crystal  space group  system  functional  remark  result
α-Al$_2$O$_3$  -  nearest-neighbor $\mathrm{Hf_{Al}}$–$\mathrm{F_{O}}$ pair, charge -2, atom: F with 2 Al at 1.82 to 1.93 Å, 5 O at 2.16 to 2.36 Å and 1 Hf at 2.18 Å, part of the defect  HSE06 ΔSCF on r2SCAN geometries  such values missed their lab check, which had only other elements  core-level F 1s binding-energy shift (relative to F on O's site at charge +1) -4.30 eV
monoclinic ZrO2  P21/c  C on O's site next to Mg on Zr's site, charge -2, on the O site with 3 Zr at 2.05 to 2.16 Å, atom: C with 1 O at 1.54 Å and 3 Zr at 2.17 to 2.34 Å, part of the defect  DFT-r2SCAN  -  Bader charge of C (ground state) -0.89 e
indium zinc oxide (amorphous, 1 In per 5 Zn)  -  Zn atom (neighbours O at 1.92, 1.94 and 1.95 Å; H at 1.71 Å; nearest metal Zn at 2.92 Å; 1.71 Å from the defect) at interstitial H (charge -1; as H on metal; nearest metals Zn at 1.7 Å, Zn at 1.7 Å, Zn at 1.7 Å, Zn at 3.3 Å and Zn at 3.4 Å)  HSE06 on r2SCAN geometries  such values missed their lab check; a learned potential made the glass; usually not the lowest form at this charge; the sign means little, as η is near 1  quadrupole coupling C_Q of ⁶⁷Zn 21.3 MHz; field-gradient asymmetry η 0.95
Ni-Al compound NiAl  Pm$\bar{3}$m, No. 221  yttrium diffusing by the vacancy mechanism, occupying the Al lattice site, associated with a missing Al atom  DFT-r2SCAN  not checked against measurements; in the lowest pair an atom of Ni has filled the Al vacancy and left its own site empty  solute-vacancy binding energy (positive if they attract) 0.93 eV
OH⁻-induced Si–Si cleavage of Si(SiH$_3$)(OH)$_2$-SiH$_3$ in water (cluster model for Si)  -  2 added explicit waters, c(etchant) = 1 mol/L, along the associative path  PBE0-D3(BJ)/SMD//B3LYP-D4  this method missed its lab check  Gibbs energy of the reactant complex relative to the separated reactants (25 °C) -26.9 kJ/mol; Gibbs energy of the first transition state relative to the separated reactants (Si-O forms, 25 °C) 24.6 kJ/mol; Gibbs energy of the first intermediate relative to the separated reactants (adduct, 25 °C) 7.5 kJ/mol; Gibbs energy of the second transition state relative to the separated reactants (Si-Si breaks, 25 °C) 9.8 kJ/mol; Gibbs energy of the second intermediate relative to the separated reactants (with the bond broken and a new group on the center, 25 °C) -22.7 kJ/mol; Gibbs energy of the third transition state relative to the separated reactants (H transfer, 25 °C) -25.1 kJ/mol
monoclinic HfO$_2$  -  nearest-neighbor $\mathrm{Mg_{Hf}}$–$\mathrm{C_{O}}$ pair, charge +1, spin 1/2, on the O site with 3 Hf at a mean 2.08 Å, about C1 symmetry, nucleus: Hf with 7 O at 2.01 to 2.27 Å and 1 C at 2.66 Å, 2.66 Å from the atom with the most spin  DFT-HSE06  -  net spin on the atom (in its Voronoi cell) 0.005 electrons; net s spin on the atom (in its PAW sphere) 0.001 electrons; net d spin on the atom (in its PAW sphere) 0.003 electrons
aqueous conversion of [MoO2(C4H4O5)(OH)(H2O)]⁻ (distorted octahedral, singlet, ligand bound by 1 alcohol O and 1 carboxyl O, protonated at carboxyl O) to [MoO2(C4H4O5)(OH)]⁻ (octahedral, singlet, ligand bound by 1 alcohol O and 2 carboxyl O, protonated at carboxyl O)  -  balanced by liquid water; ligand, in any protonation state: L-malate  r2SCAN-D4/SMD//B3LYP-D4 with no outer waters  not checked against measurements  standard Gibbs energy change at 25 °C -6.0 kJ/mol
reaction Ru(acac)(CO)2* → Ru(acac)(CO)* + CO* on Al/Ru-terminated RuAl(110)  -  acac: acetylacetonate  rev-vdW-DF2  this method puts whole depositions too far uphill  reaction energy (each species adsorbed separately) -0.36 eV
hydroxylated α-cristobalite SiO$_2$(101) (single silanols, 4.9 OH/nm²)  -  O atom (in C9H24N3O3Zr; bonded to H and O) of the adsorbed product of the step O-Zr(NEtMe)3* + O3 → O-Zr(NEtMe)2(NMeCHMe-OOOH)* (earlier: Zr(NEtMe)4 binds at O-H and loses NEtMe as HNEtMe), adsorbed at a surface density of 0.61 × 10¹⁴ per cm²  r2SCAN ΔSCF on r2SCAN+rVV10 geometries  its lab check passed, but had no case like this; the product may have lower forms; less sure, as electrons probably drifted into a level that the hole pulls down  core-level O 1s binding energy (from the vacuum level of the adsorbate-free surface, calibrated to one measured line) 539.30 eV; core-level O 1s binding-energy shift (relative to the substrate's own line) 1.33 eV; final-state (screening) part of the O 1s shift (relative to the substrate's own line) -0.50 eV
gallium zinc oxide (amorphous, 5 Ga per 1 Zn)  -  O atom (bonded to 2 Ga and 1 Zn; 2.91 Å from the defect) at interstitial H (charge -1; as a hydroxyl; nearest metals Zn at 2.2 Å, Ga at 2.6 Å, Ga at 2.7 Å, Ga at 2.8 Å and Ga at 2.9 Å)  DFT-r2SCAN  such values missed their lab check; a learned potential made the glass; metals trap two of the electrons; includes a lasting rearrangement of the glass  quadrupole coupling C_Q of ¹⁷O 5.36 MHz; field-gradient asymmetry η 0.22
dissociation of adsorbed Mo(cyclo[CCHCHCHCHCH])(C$_6$H$_6$) into Mo(C$_6$H$_6$)* and cyclo[CCHCHCHCHCH]* on Mo(110)  -  -  rev-vdW-DF2  the saddle has no imaginary mode on a rigid slab  Mo-C distance in the transition state (breaking bond) 2.83 Å; net Bader charge on the adsorbate in the transition state -1.93 e; zero-point correction to the forward barrier -0.01 eV
non-crystalline In–Ga–Zn oxide with [In]:[Ga]:[Zn] = 1:4:1  -  O atom (neighbours Ga at 1.82 Å (which has 4 O), Ga at 1.85 Å (4 O)), defect-free quenched configuration #6, spectral broadening 1 eV, measured ZnO peak used as the energy calibration standard  r2SCAN with a full core hole  such values missed their lab check; a learned potential made the glass  onset of the O K-edge absorption (where the cross-section reaches 0.25 Mb) 532.29 eV; centroid of the O K-edge absorption (over 528 to 548 eV) 538.20 eV; peak energy of the O K-edge absorption (1st of 2 peaks) 534.0 eV; peak energy of the O K-edge absorption (2nd of 2 peaks) 543.2 eV
reaction Ni(dmap)2* → Ni(dmap)* + dmap* on Ni/Si-terminated NiSi(111) precovered with 2.6 H per nm²  -  1.54 nm² cell, dmap: 1-dimethylamino-2-propoxide  harmonic transition-state theory on optB88-vdW//rev-vdW-DF2  the same calculation in rev-vdW-DF2 missed its lab check on clean surfaces' barriers; may be too fast, as any rise to the separated fragments isn't counted  log10 of the forward rate constant in s⁻¹ (200 °C) 10.1; log10 of the forward rate constant in s⁻¹ (300 °C) 10.6; log10 of the forward rate constant in s⁻¹ (400 °C) 11.0; log10 of the reaction probability per collision from the gas (300 °C, if the layer doesn't block it) 0.0
IrAl  Pm-3m  Zn migration by the vacancy mechanism, on Al's site, paired with a vacancy of Al  DFT-r2SCAN  not checked against measurements; the ideal crystal is unstable in this method  solute-vacancy binding energy (positive if they attract) -0.15 eV
surface reaction Si$_2$H$_6$(ads) + Cl(ads) → SiH$_3$SiH$_2$(ads) + HCl(ads) on Si-terminated TiSi(210) (lattice parameters b < c < a)  -  -  harmonic transition-state theory on RPBE//rev-vdW-DF2  an adsorbate has partly split; only an estimate, as no saddle converged  log10 of the forward rate constant in s⁻¹ (200 °C, per site at unit coverages) -0.4; log10 of the forward rate constant in s⁻¹ (300 °C, per site at unit coverages) 1.9; log10 of the forward rate constant in s⁻¹ (400 °C, per site at unit coverages) 3.5
(2×1)-reconstructed Si(100) surface with each dimer atom capped by one Cl  -  O atom (in C4H11O3P; bonded to H and P; donating an H bond to Cl; one of 2 alike) of reacted BuPO3H2 (bonded to the surface, from which Cl came loose), adsorbed at a surface density of 0.42 × 10¹⁴ per cm²  HSE06 ΔSCF on r2SCAN+rVV10 geometries  its lab check passed, but had no case like this; other products may be lower  core-level O 1s binding energy (from the vacuum level of the adsorbate-free surface, calibrated to one measured line) 539.02 eV
Nb_1 on Rh(111)  -  -  RPBE  the same calculation in r2SCAN+rVV10 missed its lab check on metal adatoms  adsorption energy from the free atom (negative if bound) -6.373 eV
wurtzite AlN  P63mc  Sc on Al's site next to Zr on Al's site, charge -1, spin 1, about Cs symmetry, nucleus: N with 3 Al at 1.87 to 1.89 Å, 1 Sc at 2.13 Å and 1 Zr at 2.71 Å, 2.71 Å from the atom with the most spin  DD-PBE0 on HSE06 geometries  -  isotropic ¹⁴N hyperfine coupling a -1.10 MHz; axial ¹⁴N hyperfine coupling b (A∥ = a + 2b) 0.64 MHz; quadrupole coupling eQVzz/h of ¹⁴N -1.25 MHz; net spin on the atom (in its Voronoi cell) 0.064 electrons
wurtzite GaN  -  $\mathrm{Au_{i}}$, charge 0, spin 1/2, about C1 symmetry, nucleus: Ga with 4 N at 1.93 to 1.95 Å, 4.92 Å from the atom with the most spin  PBEsol on HSE06 geometries  -  quadrupole coupling eQVzz/h of ⁶⁹Ga 2.46 MHz; net spin on the atom (in its Voronoi cell) 0.011 electrons
V_O–2F complex near the interface of m-HfO$_2$(001) on a-SiO$_2$  -  z = 0.6 Å into amorphous SiO$_2$, with z = 0 at interface 1  HISS  one site in one model; a metastable level in HSE06; the same calculation in HSE06 missed its lab check  transition level above valence band of monoclinic HfO2 (+1/0) 1.26 eV; transition level above valence band of monoclinic HfO2 (0/-1) 6.40 eV; transition level above valence band of monoclinic HfO2 (-1/-2) 5.70 eV
amorphous-phase Zr$_2$Al$_2$O$_7$  -  reaction Al-O + H2 → Al-H + H-O of one molecule with one Al-O bond, one site selected for a low-lying product, d(Al–O) = 1.81 Å, attacked Al with 5 O neighbors, leaving O with 2 Al and 1 Zr, ∠ at O = 104° and 136° from this bond  transition-state theory on r2SCAN+rVV10  not checked against measurements; a learned potential made the glass; the search is unsure in glasses with a metal; the attacked bond doesn't fully break; no tunnelling or back reaction  log10 of the rate constant in s⁻¹ (once the molecule is beside the bond, 400 °C) 7.2; log10 of the rate per bond in s⁻¹ (in equilibrium with the gas at 1 bar, 400 °C) -7.6; log10 of the rate constant in s⁻¹ (once the molecule is beside the bond, 900 °C) 9.6; log10 of the rate per bond in s⁻¹ (in equilibrium with the gas at 1 bar, 900 °C) -1.7
rhombohedral LaAlO3  R-3c  Si on Al's site next to a vacancy of La, charge -2, atom: O with 2 Al at 1.85 to 1.86 Å and 3 La at 2.59 to 2.67 Å, 2.7 Å from the defect  DFT-r2SCAN  -  Bader charge of O (ground state) -1.56 e; change in the Bader charge of O (from the perfect crystal) -0.01 e
nickel silicide (Ni$_3$Si)  Pm$\bar{3}$m, No. 221  (111) slab, L1₂, relaxed 1×1 slab of 16.0 Å, cleaved across planes 2.00 Å apart, symmetric mixed Ni-Si terminations, Ni 0.02 Å deep relative to the topmost atom  DFT-r2SCAN  r2SCAN probably overstates the clean faces' magnetism  outward displacement from the bulk site -0.02 Å; lateral displacement from the bulk site 0.01 Å; Bader charge -0.13 e; shortest Ni-Si distance 2.407 Å; atomic magnetic moment 0.26 μB
bare Ir(111) surface  -  Cl atom (bonded to Si, and to Ir of the surface) of intact adsorbed SiMe2Cl2, adsorbed at a surface density of 0.98 × 10¹⁴ per cm²  RPBE ΔSCF on r2SCAN+rVV10 geometries  not checked against measurements; at best metastable, as a reacted form is lower  core-level Cl 2p3/2 binding-energy shift (relative to Cl bonded to Si in gaseous SiMe2Cl2, after adding the adsorbate-free surface's work function) -1.06 eV